| Compound | Symmetry | Theory | net magnetic moment μ [Bohr magnetons per atom] |
|---|---|---|---|
| intermetallic Cu3Sn | P63/mmc, No. 194 | r²SCAN+rVV10 | 0.00 |
| zirconium tantalum nitride ZrTaN | P4/nmm, No. 129 | r2SCAN | 0.00 |